Simulation summary

The reaction O(surface) + F2(g) → 2 F(surface) + 1/2 O2(g) on previously adsorbate-free (110) face of rutile-structure GeO2 in which 2 fluorine atoms take the place of each of 1.9 oxygen atoms per nm² (1.07 nm² cell) was studied in RPBE//r²SCAN+rVV10 (remark: not checked against measurements; sensitive to the slab's thickness), where its coverage-averaged reaction energy, 0 → this coverage equals -4.04 eV. Within HSE06//r²SCAN+rVV10, the reaction HBr(g) → HBr(surface, split or whole) on TiO2-terminated (001) surface of tetragonal SrTiO3, bare before adsorbing 0.8 HBr per nm² (1.21 nm² cell) (remark: not checked against measurements) is found to have a coverage-averaged reaction energy, 0 → this coverage of -1.78 eV. The reaction HCl(g) → HCl(surface, split or whole) on diamond(100)-2×1 with two H per dimer (one per atom) and an adsorbed HCl coverage of 3.0 nm⁻² (1.01 nm² cell) was studied in r²SCAN+rVV10 (remark: this method missed its lab check on metals; a rebuilt layer, which a real surface needn't reach), where its coverage-averaged reaction energy, 0 → this coverage equals 0.11 eV and its mean energy of reaction for raising the coverage from 2.0 per nm² to this value equals -0.28 eV. Within r²SCAN+rVV10, the reaction F(g) → F(surface) on F/GaAs(110) with 5.9 F atoms nm⁻² adsorbed on the originally clean surface (1.35 nm² cell) (remark: this method missed its lab check on metals; a rebuilt layer, which a real surface needn't reach) is found to have a coverage-averaged reaction energy, 0 → this coverage of -4.47 eV. Within rev-vdW-DF2//r²SCAN+rVV10, the reaction O(g) → O(surface) on initially bare Ir(100), after adsorbing 27.2 O per nm² (1.18 nm² cell) (remark: r2SCAN+rVV10 missed its lab check; a rebuilt layer, which a real surface needn't reach) is found to have a coverage-averaged reaction energy, 0 → this coverage of -4.41 eV. The reaction 1/2 I2(g) → I(surface) on Si–Co–Si-terminated CoSi2(111) dosed from the pristine state to 0.9 adsorbed I per nm² (1.10 nm² cell) was studied in RPBE//r²SCAN+rVV10 (remark: not checked against measurements), where its coverage-averaged reaction energy, 0 → this coverage equals -1.01 eV. Within rev-vdW-DF2//r²SCAN+rVV10, the reaction H2O(g) → O(surface) + H2(g) on H-passivated Ge(111), one H per top Ge, with 1.6 nm⁻² O added by adsorption (1.25 nm² cell) (remark: r2SCAN+rVV10 missed its lab check on metals) is found to have a coverage-averaged reaction energy, 0 → this coverage of -0.10 eV. The reaction H2O(g) → O(surface) + H2(g) on O/ZrN(100) with 7.2 O atoms nm⁻² adsorbed on the originally clean surface (0.84 nm² cell) was studied in rev-vdW-DF2//r²SCAN+rVV10 (remark: not checked against measurements; a rebuilt layer, which a real surface needn't reach; the slab may be too thin), where its coverage-averaged reaction energy, 0 → this coverage equals -1.56 eV. Within r²SCAN+rVV10, the reaction H(g) → H(surface) on H-covered 4H-SiC(11-20) (bare starting surface, 7.5 H nm⁻²) (1.07 nm² cell) (remark: this method missed its lab check on metals) is found to have a coverage-averaged reaction energy, 0 → this coverage of -3.62 eV. Within rev-vdW-DF2//r²SCAN+rVV10, the reaction F(g) → F(surface) on F-covered Cu(100) at a coverage of 23.7 F atoms/nm², starting from the clean surface (1.01 nm² cell) (remark: r2SCAN+rVV10 missed its lab check; a rebuilt layer, which a real surface needn't reach) is found to have a coverage-averaged reaction energy, 0 → this coverage of -3.69 eV. The reaction N(surface) + 3 HF(g) → 3 F(surface) + NH3(g) on AlN(10-10) with Al–F and N–H capping, one per top atom, after 3.2 N per nm² have each given way to 3 F (0.93 nm² cell) was studied in RPBE//r²SCAN+rVV10 (remark: not checked against measurements; a rebuilt layer, which a real surface needn't reach), where its mean energy of reaction for raising the coverage from 2.2 per nm² to this value equals -2.57 eV. The reaction F(g) → F(surface) on F-covered Au(100) at a coverage of 5.9 F atoms/nm², starting from the clean surface (1.34 nm² cell) was studied in r²SCAN+rVV10 (remark: this method missed its lab check), where its coverage-averaged reaction energy, 0 → this coverage equals -2.98 eV. The reaction OH(surface) + HBr(g) → Br(surface) + H2O(g) on hydroxylated (111) surface of MgO bearing 13.1 bridging OH groups per nm², following replacement of 9.8 of these groups per nm² with bromine (0.92 nm² cell) was studied in HSE06//r²SCAN+rVV10 (remark: not checked against measurements; a rebuilt layer, which a real surface needn't reach), where its coverage-averaged reaction energy, 0 → this coverage equals 0.31 eV and its mean energy of reaction for raising the coverage from 6.6 per nm² to this value equals 0.43 eV. The reaction HF(g) → HF(surface, split or whole) on aminated m-HfO2(001) surface with 3.8 bridging NH2 and 3.8 bridging OH groups per nm², following uptake of 7.6 HF molecules per nm² (1.05 nm² cell) was studied in r²SCAN+rVV10 (remark: not checked against measurements; a rebuilt layer, which a real surface needn't reach; the starting surface has a lower form), where its coverage-averaged reaction energy, 0 → this coverage equals -1.80 eV and its mean energy of reaction for raising the coverage from 5.7 per nm² to this value equals -1.45 eV. Within rev-vdW-DF2//r²SCAN+rVV10, the reaction Br(g) → Br(surface) on Br-covered Rh(111) at a coverage of 4.0 Br atoms/nm², starting from the clean surface (0.75 nm² cell) (remark: r2SCAN+rVV10 missed its lab check; r2SCAN+rVV10's magnetism here may be an artefact) is found to have a coverage-averaged reaction energy, 0 → this coverage of -3.35 eV. Within RPBE//r²SCAN+rVV10, the reaction S(g) → S(surface) on S-covered Mo(211) at a coverage of 16.5 S atoms/nm², starting from the clean surface (0.97 nm² cell) (remark: r2SCAN+rVV10 missed its lab check; a rebuilt layer, which a real surface needn't reach; r2SCAN+rVV10's magnetism here may be an artefact) is found to have a coverage-averaged reaction energy, 0 → this coverage of -4.30 eV. The reaction H2S(g) → S(surface) + H2(g) on S-covered Nb(110) at a coverage of 1.1 S atoms/nm², starting from the clean surface (0.92 nm² cell) was studied in rev-vdW-DF2//r²SCAN+rVV10 (remark: r2SCAN+rVV10 missed its lab check), where its coverage-averaged reaction energy, 0 → this coverage equals -3.38 eV. The reaction Cl(g) → Cl(surface) on rearranged form of bare β-Si3N4(0001), after adsorbing 4.0 Cl per nm² (1.50 nm² cell) was studied in RPBE//r²SCAN+rVV10 (remark: not checked against measurements; a rebuilt layer, which a real surface needn't reach; its edge-sharing tetrahedra may be unusually reactive), where its coverage-averaged reaction energy, 0 → this coverage equals -3.22 eV. Within HSE06//r²SCAN+rVV10, the reaction HCl(g) → HCl(surface, split or whole) on surface formed by adsorbing HCl on bare Cu2O(111) at an areal density of 14.5 nm⁻² (1.24 nm² cell) (remark: not checked against measurements; a rebuilt layer, which a real surface needn't reach) is found to have a coverage-averaged reaction energy, 0 → this coverage of -1.19 eV and a mean energy of reaction for raising the coverage from 9.7 per nm² to this value of -0.79 eV. Within r²SCAN+rVV10, the reaction HCl(g) → Cl(surface) + 1/2 H2(g) on Cl/In0.5Ga0.5As(110) with 4.1 Cl atoms nm⁻² adsorbed on the originally clean surface (1.46 nm² cell) (remark: this method missed its lab check on metals; a rebuilt layer, which a real surface needn't reach; the alloy is an ordered stand-in) is found to have a coverage-averaged reaction energy, 0 → this coverage of -0.95 eV. The reaction HCl(g) → HCl(surface, split or whole) on (0001)-oriented GaN with NH2 (θ = 0.75) and NH3 (θ = 0.25) preadsorbed on separate top Ga atoms, plus HCl adsorbed at an areal density of 1.0 × 10¹⁴ cm⁻² (1.05 nm² cell) was studied in RPBE//r²SCAN+rVV10 (remark: not checked against measurements; a rebuilt layer, which a real surface needn't reach; the polar slab has an unscreened field), where its coverage-averaged reaction energy, 0 → this coverage equals -1.03 eV. The reaction 1/2 S2(g) → S(surface) on S-covered W(110) at a coverage of 10.6 S atoms/nm², starting from the clean surface (0.85 nm² cell) was studied in rev-vdW-DF2//r²SCAN+rVV10 (remark: r2SCAN+rVV10 missed its lab check), where its coverage-averaged reaction energy, 0 → this coverage equals -3.18 eV and its mean energy of reaction for raising the coverage from 7.1 per nm² to this value equals -2.19 eV. The reaction 1/2 O2(g) → O(surface) on originally adsorbate-free NiSi(010) (space group setting Pnma, shortest cell edge b) after an uptake of 3.5 O atoms/nm² (1.13 nm² cell) was studied in r²SCAN+rVV10 (remark: not checked against measurements; a rebuilt layer, which a real surface needn't reach; the starting surface has a lower form), where its coverage-averaged reaction energy, 0 → this coverage equals -3.88 eV and its mean energy of reaction for raising the coverage from 0.9 per nm² to this value equals -3.92 eV. Within rev-vdW-DF2//r²SCAN+rVV10, the reaction H2S(g) → S(surface) + H2(g) on initially bare Ag(111), after adsorbing 4.6 S per nm² (0.86 nm² cell) (remark: r2SCAN+rVV10 missed its lab check; a rebuilt layer, which a real surface needn't reach) is found to have a coverage-averaged reaction energy, 0 → this coverage of -0.43 eV.